Simulation summary

| compound | symmetry | method | remark | result |
|---|---|---|---|---|
| tungsten molybdenum silicide (W₂MoSi₆) | #21 | PET-MAD-S 1.6 (machine-learned potential) | - | lowest optical phonon frequency at Γ (imaginary shown as negative) 150.7 1/cm |
| BeGeAs₂ | #156 | PET-MAD-S 1.6 (machine-learned potential) | - | lowest optical phonon frequency at Γ (imaginary shown as negative) 71.51 1/cm |
| Ba2MnO3 | C2/c | rigid-ion Morse (force field) | not the ground state | lowest optical phonon frequency at Γ (imaginary shown as negative) 39.93 1/cm |
| ordered MoSe₁.₅Te₀.₅ | #8 | PET-OMat-S+D3(BJ) (machine-learned potential) | - | lowest optical phonon frequency at Γ (imaginary shown as negative) 25.88 1/cm |
| intermetallic NbRuAl₂ | #119 | PET-OMAD-S (machine-learned potential) | - | lowest optical phonon frequency at Γ (imaginary shown as negative) 140.2 1/cm |
| Ca2PdCd | Amm2 | DFT (PBE) | - | lowest optical phonon frequency at Γ (imaginary shown as negative) 71.48 1/cm |
| La2Si3N4O3 | P-421m | MACE-MPA-0 (machine-learned potential) | - | lowest optical phonon frequency at Γ (imaginary shown as negative) 74.21 1/cm |
| ordered NiGe₀.₅Si₀.₅ | #11 | SevenNet-l3i5 (machine-learned potential) | - | lowest optical phonon frequency at Γ (imaginary shown as negative) 112.0 1/cm |
| titanium iridium oxide (TiIrO₄) | #65 | DFT (PBE) | - | lowest optical phonon frequency at Γ (imaginary shown as negative) -115.4 1/cm |
| MnCoPd2 | Pmmm | PET-OMat-S (machine-learned potential) | - | lowest optical phonon frequency at Γ (imaginary shown as negative) 98.76 1/cm |
| CdZn4S5 | R3m | MACE-MPA-0 (machine-learned potential) | - | lowest optical phonon frequency at Γ (imaginary shown as negative) 38.42 1/cm |
| ZnSiN2 | P3m1 | PET-MAD-S 1.6+D3(BJ) (machine-learned potential) | - | lowest optical phonon frequency at Γ (imaginary shown as negative) 179.4 1/cm |
| TaReS₂Te₂ | #44 | MACE-MPA-0 (machine-learned potential) | - | lowest optical phonon frequency at Γ (imaginary shown as negative) 61.93 1/cm |
| ordered Sc₀.₆Al₀.₄N | #12 | MACE-MPA-0 (machine-learned potential) | - | lowest optical phonon frequency at Γ (imaginary shown as negative) 129.2 1/cm |
| InSb₃Te₆ | #6 | PET-OMAD-S+D3(BJ) (machine-learned potential) | - | lowest optical phonon frequency at Γ (imaginary shown as negative) 48.70 1/cm |
| intermetallic RuNiCu | #107 | MACE-MPA-0 (machine-learned potential) | - | lowest optical phonon frequency at Γ (imaginary shown as negative) 137.3 1/cm |
| NbAsP | #12 | PET-OMat-S+D3(BJ) (machine-learned potential) | - | lowest optical phonon frequency at Γ (imaginary shown as negative) 144.9 1/cm |
| platinum palladium silicide (PtPdSi₂) | #26 | PET-OMAD-S (machine-learned potential) | - | lowest optical phonon frequency at Γ (imaginary shown as negative) 50.58 1/cm |
| PtPBr | #156 | PBE+D3(BJ) | - | lowest optical phonon frequency at Γ (imaginary shown as negative) 108.2 1/cm |
| NaYZnN2 | I4mm | DFT (PBE) | - | lowest optical phonon frequency at Γ (imaginary shown as negative) 116.3 1/cm |
| ordered Sc₀.₂₅In₀.₅Al₀.₂₅N | #8 | DFT (PBEsol) | - | lowest optical phonon frequency at Γ (imaginary shown as negative) 92.74 1/cm |
| scandium indium oxide (ScInO₃) | #161 | DFT (PBEsol) | - | lowest optical phonon frequency at Γ (imaginary shown as negative) 139.4 1/cm; mean electronic dielectric constant ε_∞ 4.781; directionally averaged long-wavelength refractive index 2.187; birefringence n_∥ − n_⊥ relative to the optic axis -0.069 |
| Ga₃PAsSb | #44 | DFT (PBEsol) | - | lowest optical phonon frequency at Γ (imaginary shown as negative) 57.03 1/cm |
| Au2InSnSb2 | R3m | MACE-MPA-0 (machine-learned potential) | doubtful: it relaxed to a cell whose proportions differ from the given one's by over 8% | lowest optical phonon frequency at Γ (imaginary shown as negative) 29.81 1/cm |
| TiCuAl2 | Imm2 | PET-OMat-S (machine-learned potential) | - | lowest optical phonon frequency at Γ (imaginary shown as negative) 143.9 1/cm |
| W2MoS5Se | Cm | PET-OMat-S+D3(BJ) (machine-learned potential) | - | lowest optical phonon frequency at Γ (imaginary shown as negative) 106.3 1/cm |
| ordered Sc₀.₄In₀.₂Al₀.₄N | #12 | DFT (PBE) | - | lowest optical phonon frequency at Γ (imaginary shown as negative) 134.2 1/cm |
| TiMoGe₂Si₂ | #22 | SevenNet-0 (machine-learned potential) | - | lowest optical phonon frequency at Γ (imaginary shown as negative) 90.00 1/cm |
| magnesium hafnium oxide (MgHf₂O₅) | #63 | DFT (PBE) | - | lowest optical phonon frequency at Γ (imaginary shown as negative) 63.53 1/cm |
| zinc thallium gallium oxide (ZnTlGaO₄) | #160 | DFT (PBEsol) | - | lowest optical phonon frequency at Γ (imaginary shown as negative) 72.29 1/cm |
| FeNi2 | I4/mmm | DFT (PBE) | - | lowest optical phonon frequency at Γ (imaginary shown as negative) 172.6 1/cm |
| ordered Bi₂S₁.₅Se₁.₅ | #12 | SevenNet-0+D3(BJ) (machine-learned potential) | - | lowest optical phonon frequency at Γ (imaginary shown as negative) 31.74 1/cm |